Simulation summary

DFT (PBEsol) predicts that BaB2SiTe6 (space group P1) has a static relative permittivity of 15.